| crystal | space group | method | formation enthalpy [eV atom⁻¹] |
|---|---|---|---|
| MgCd2ZnTe4 | I-4 | r2SCAN+rVV10 | -0.64 |
| TaFeAs | Pnma | r²SCAN | -0.26 |
| ZnPdTeO6 | P-31c | r2SCAN+rVV10 | -1.06 |
| cubic double perovskite Ba2MgWO6 | - | r2SCAN+U | -3.00 |
| CeMn2SnO6 | R3 | r2SCAN+U | -2.44 |
| RhSn2 | I4/mcm | r²SCAN | -0.36 |
| G-phase Ta6Fe16Si7 | Fm-3m | r²SCAN | -0.31 |
| Sc6TeO12 | R-3 | r²SCAN | -3.33 |